With HSE06, we obtain for CoYSb2 (P4/nmm) a calculated band gap E_g of 0.0 eV.

With PBEsol, we obtain for the point defect In(Y) in scheelite-type VYO4 (1/4 substitution) a substitution energy E_sub of 6.2 eV.

With r2SCAN-L, we obtain for A15 IrTi3 a DOS near E_F (about ±0.4 eV) of 1.338 states/eV per atom.

Calculations on a neutral Mo-on-Nb antisite in TaNb2Mo5 (I4/mmm) (32-atom cell) with r2SCAN+D3(BJ)-ATM yield a DOS near E_F (about ±0.4 eV) of 0.523 states/eV per atom.

With MACE-MPA-0 (machine-learned potential), we obtain for Pd18Ta2CdMg3 (I4mm) a transverse sound velocity v_t of the polycrystalline aggregate of 2.344 km s⁻¹ and an elastic Debye temperature θ_D of 310.8 K.

Calculations on SnIrMnTi (F-43m) with PBEsol yield a mean atomic volume of 15 Å^3/atom.

With r2SCAN, we obtain for a neutral Ni vacancy (next to 7 Si and 1 V) in V2CoNi2Si4 (P3m1) (36-atom cell) (remark: doubtful: the cells may be in different spin or electronic states, so their differences needn't come from the stated change) a spin polarization near the Fermi level of 27.95 %, a net magnetic moment of the simulation cell (spin only) of 7.329 μB and a largest on-site spin moment of 1.666 μB.

With MEAM (force field), we obtain for the (110) surface of CoV (Pm-3m) (10.1 Å film) a γ_surf of 2.3 J/m^2.

With PBEsol, we obtain for the neutral point defect v(In) in InRh4TiMg2 (P4/mmm) (32 atoms/cell) a DOS near E_F (about ±0.4 eV) of 0.409 states/eV per atom.

With optB88-vdW, we obtain for the Pt6ScMg8 (11-20) surface (R-3) (7.7 Å thick film) (remark: doubtful: it includes the strain energy of another functional's geometry) a γ_surf of 1.4 J/m^2.

Calculations on Sn3Rh2IrSc3 (P-62m) with PET-OMAD-S (machine-learned potential) yield a mean atomic volume of 18 Å^3/atom.

With r2SCAN, we obtain for CuPd2As (Fm-3m) a cell parameter a of 6.126 Å.

With optB86b-vdW, we obtain for the AlB2-type MoB2 (11-20) surface (4.5 Å thick film) a WF of 5.4 eV.

With r2SCAN, we obtain for the point defect Pt(Si) in In2Si2O7 (Fd-3m) (1/8 substitution) a cell parameter a of 9.526 Å, an average distance from the dopant site to its 6 nearest neighbors of 1.989 Å and a ΔV/V (per-atom volumes) of 2.648 %.

Calculations on Zr substituting for La (site 3 of 3) in BaLa5Sb6 (C2/m) (1 in 15) with SG4 yield a DOS near E_F (about ±0.4 eV) of 0.434 states/eV per atom.

Calculations on the point defect Ba(Y) (site 2 of 3) in monoclinic Y2O3 (C2/m) (1/12 substitution) with PET-OMat-S (machine-learned potential) yield a substitution energy E_sub of 4.6 eV.